| crystal | symmetry | case | functional | remark | result | measured |
|---|---|---|---|---|---|---|
| orthorhombic BeS$_{2}$ | Cccm | Lu$_{\mathrm{Be}}$ center, 25% Lu-doped, under +4.5% (001) epitaxial strain | PBEsol | - | unit-cell parameter a 5.630 Å; b 7.823 Å; lattice parameter c 6.450 Å; ⟨d$_{NN}$⟩ (dopant site, 4-fold coordination) 2.490 Å; relative change in volume per atom 8.852 % | - |
| monoclinic Cs$_{4}$Hg$_{2}$Te$_{3}$S | Pm | - | PBEsol | - | heat of formation -0.8 eV atom⁻¹ | - |
| FeAsS | P21/c | (001) surface, 5.3 Å film | PBEsol | doubtful | E$_{vac}$ − E$_{CBM}$ 4.9 eV | - |
| trigonal Mo$_{4}$S$_{2}$Se$_{3}$Te$_{3}$ | P3m1 | V$_{\mathrm{S}}^{0}$ center (site 2 of 2), 36 atoms/cell | LDA | - | net spin magnetic moment per cell 0.000 μ_B; largest local spin magnetic moment μ$_{spin}$ 0.000 μ_B | - |
| cubic LiCa$_{4}$B$_{3}$N$_{6}$ | Im$\bar{3}$m | - | LDA | doubtful: it includes the strain energy of another functional's geometry | heat of formation -1.4 eV atom⁻¹ | - |
| monoclinic CdHgCl$_{4}$ | C2/m | freestanding sheet, 1-layer | HSEsol | - | valence band maximum below the vacuum level 8.6 eV | - |
| hexagonal WMo$_{2}$C$_{3}$ | P$\bar{6}$m2 | N$_{\mathrm{i}}^{0}$ center, pure-element reservoirs, 24-atom supercell | PBEsol | - | defect formation energy 3.8 eV | - |
| tetragonal AgNiIn(100) | I4mm | 9.4 Å slab | r²SCAN | - | specific surface energy 1.0 J/m² | - |
| orthorhombic Ga$_{5}$P$_{4}$As | Imm2 | - | PBE | - | average electron effective mass 0.08 m_0 | - |
| monoclinic GaAlAs$_{2}$ | P2/m | As$_{\mathrm{Ga}}^{0}$ center, pure-element reservoirs, 32-atom supercell | PBE | doubtful: it includes the strain energy of another functional's geometry | defect formation energy 1.5 eV | - |
| rhombohedral ScAlO$_{3}$ | R3 | Ti$_{\mathrm{Sc}}$ center (site 2 of 2), 1/8 substitution | WC | doubtful: it includes the strain energy of another functional's geometry | ΔE$_{sub}$ 2.2 eV | - |
| tetragonal HfZrGeTiO$_{8}$ | I$\bar{4}$ | - | LDA | - | mean atomic volume 10 Å³/atom | - |
| rhombohedral Pb$_{4}$SSe$_{3}$ | R$\bar{3}$m | - | PBEsol | - | unit-cell parameter a 4.279 Å; lattice parameter c 41.93 Å | - |
| tetragonal TaWC$_{2}$ | P4/mmm | - | PET-OMAD-S (machine-learned potential) | doubtful: the cell and its end members may not have kept one structure | mixing enthalpy with respect to Fm$\bar{3}$m TaC and Fm$\bar{3}$m WC 3.981 meV/atom | - |
| beta-HgS(110) | - | 8.3 Å slab | PBEsol | - | valence band maximum below the vacuum level 5.5 eV | HgS (phase not stated): ionisation energy = 5.9 eV (photoelectric threshold) |
| monoclinic Pb$_{8}$SSe$_{3}$Te$_{4}$ | C2/m | V$_{\mathrm{Te}}^{0}$ center (site 1 of 2), pure-element reservoirs, 32-atom supercell | LDA | doubtful: it includes the strain energy of another functional's geometry | defect formation energy 2.3 eV | - |
| CdZnO2 | R3m | (11-20) surface, 3.4 Å film | PBE+D3(BJ) | doubtful: it includes the strain energy of another functional's geometry | specific surface energy 0.7 J/m² | - |
| 2H-SnS$_{2}$ | P$\bar{3}$m1 | - | GLLB-SC | - | average electron effective mass 0.42 m_0 | - |
| tetradymite (Bi$_{2}$Te$_{2}$S) | - | freestanding sheet, N = 2 layers | PBE+D3(BJ) | - | valence band maximum below the vacuum level 5.1 eV | - |
| α-Mg$_{3}$Sb$_{2}$ | - | V$_{\mathrm{Sb}}^{0}$ center, supercell size: 45 atoms, chemical potential limit: Sb-rich | PBEsol | doubtful | defect formation energy 2.2 eV | - |
| monoclinic Mg$_{6}$SeTe$_{5}$ | Cm | - | HSE06@PBE | - | calculated band gap 3.0 eV | - |
| hexagonal K$_{2}$NaSb | P6$_{3}$mc | - | r²SCAN | doubtful: the cell and its end members may not have kept one structure | mixing enthalpy with respect to P63/mmc Na$_{3}$Sb and P63/mmc K$_{3}$Sb 47.16 meV/atom | - |
| 1T-SnSe2 | P-3m1 | sheet, 1 layer | LDA | - | E$_{vac}$ − E$_{CBM}$ 5.4 eV | SnSe2 (P-3m1): electron affinity = 5.18 eV (n-type) |
| 3C-Ag | - | - | PBEsol | - | average electron speed at the Fermi level 14.14 10⁵ m/s | - |
| monoclinic YNbO$_{4}$ | P2$_{1}$ | - | LAK | doubtful: it includes the strain energy of another functional's geometry | heat of formation -3.4 eV atom⁻¹ | - |
| orthorhombic Ni$_{2}$InSb(100) | Pmn2$_{1}$ | 3.8 Å slab | AM05 | - | D(E) averaged from about 0.2 eV below to about 0.2 eV above E$_{F}$ 0.780 states/eV per atom | - |
| cubic Al$_{4}$As$_{3}$P | P$\bar{4}$3m | - | PBEsol | - | heat of formation -0.5 eV atom⁻¹ | - |
| HfSi | - | (100)-oriented film, ~14 Å thick, outermost Hf replaced by Zr | HSE06 | - | calculated band gap 0.0 eV | - |
| tetragonal Pb$_{5}$S$_{2}$Se$_{2}$Te(100) | I4mm | 8.6 Å slab | LDA | - | calculated E$_{g}$ (direct) 0.852 eV | - |
| TaW2Ge2Si4 | Cm | (010) surface, 9.2 Å film | PBEsol | - | average nearest-neighbour interatomic distance 2.572 Å; slab thickness between the outermost nuclei 7.321 Å; shortest interatomic distance 2.496 Å | - |
| delafossite CuGaO2 | R-3m | (11-20) surface, 4.5 Å film | PBEsol | - | specific surface energy 1.2 J/m² | - |
| trigonal Zn$_{4}$S$_{3}$Te(11$\bar{2}$0) | P3m1 | 3.9 Å slab | PBEsol | - | valence band maximum below the vacuum level 5.9 eV | - |